First-principles data

compound, case, theory, remark, result
amorphous gallium zinc oxide with an atomic Ga:Zn ratio of 1:5, "Zn atom (bonded to 4 O; 3.49 Å from the defect) at an O vacancy holding two H (charge +2; as one H on metal and a hydroxyl; the missing O was bonded to 4 Zn; nearest metals Zn at 1.9 Å, Zn at 2.0 Å, Zn at 2.4 Å, Zn at 2.7 Å and Zn at 3.5 Å)", r2SCAN, "such values missed their lab check; a learned potential made the glass; the sign means little, as η is near 1", nuclear quadrupole coupling constant C_Q of ⁶⁷Zn 12.9 MHz; EFG tensor asymmetry 0.90
amorphous gallium zinc oxide with an atomic Ga:Zn ratio of 2:1, "Zn atom (bonded to 4 O; 2.59 Å from the defect) at interstitial H (charge -1; as a hydroxyl; nearest metals Ga at 2.4 Å, Zn at 2.5 Å, Zn at 2.6 Å, Zn at 2.6 Å and Ga at 2.7 Å)", r2SCAN, such values missed their lab check; a learned potential made the glass; metals trap two of the electrons; includes a lasting rearrangement of the glass, nuclear quadrupole coupling constant C_Q of ⁶⁷Zn -15.7 MHz; EFG tensor asymmetry 0.77
amorphous indium zinc oxide with an atomic In:Zn ratio of 1:5, "Zn atom (bonded to 4 O; 3.78 Å from the defect) at interstitial H (charge +1; as a hydroxyl; nearest metals Zn at 2.2 Å, Zn at 2.3 Å, Zn at 2.5 Å, Zn at 2.8 Å and Zn at 2.9 Å)", r2SCAN, such values missed their lab check; a learned potential made the glass, nuclear quadrupole coupling constant C_Q of ⁶⁷Zn 18.2 MHz; EFG tensor asymmetry 0.25
amorphous 1:3:2 indium-gallium-zinc oxide, "Zn atom (bonded to 4 O; 3.84 Å from the defect) at interstitial H (charge +1; as a hydroxyl; nearest metals Ga at 2.4 Å, Zn at 2.6 Å, In at 3.0 Å, Ga at 3.1 Å and Zn at 3.3 Å)", LAK on r2SCAN geometries, such values missed their lab check; a learned potential made the glass, nuclear quadrupole coupling constant C_Q of ⁶⁷Zn 19.8 MHz
amorphous In-Ga-Zn oxide (In:Ga:Zn = 2:1:2), "Zn atom (bonded to 3 O; to 4 O without the defect; 2.01 Å from the defect) at an O vacancy (charge 0; the missing O was bonded to 2 In and 1 Zn; nearest metals In at 1.7 Å, In at 1.9 Å, Zn at 2.0 Å, Zn at 2.9 Å and Ga at 3.6 Å)", r2SCAN, such values missed their lab check; a learned potential made the glass, nuclear quadrupole coupling constant C_Q of ⁶⁷Zn 25.5 MHz; EFG tensor asymmetry 0.17
amorphous 1:1:4 indium-gallium-zinc oxide, "Zn atom (bonded to 4 O at 1.94 to 2.12 Å), defect-free, quenched sample 5", r2SCAN with semicore states, "such values missed their lab check; a learned potential made the glass; the sign means little, as η is near 1", nuclear quadrupole coupling constant C_Q of ⁶⁷Zn -13.6 MHz
amorphous indium zinc oxide with an atomic In:Zn ratio of 1:1, "Zn atom (bonded to 4 O at 1.91 to 2.05 Å), defect-free, quenched sample 7", LAK on r2SCAN geometries, such values missed their lab check; a learned potential made the glass, nuclear quadrupole coupling constant C_Q of ⁶⁷Zn 26.7 MHz
amorphous 2:1:3 indium-gallium-zinc oxide, "Zn atom (bonded to 4 O; 3.31 Å from the defect) at an O vacancy holding one H (charge -1; as H on metal; the missing O was bonded to 1 Ga and 3 Zn; nearest metals Ga at 1.8 Å, Zn at 1.9 Å, Zn at 2.5 Å, Zn at 2.9 Å and Zn at 3.3 Å)", LAK on r2SCAN geometries, "such values missed their lab check; a learned potential made the glass; it may ionize in a larger cell; metals trap two of the electrons, and in HSE06 such forms are almost never as stable as charge +1; the sign means little, as η is near 1", nuclear quadrupole coupling constant C_Q of ⁶⁷Zn 17.7 MHz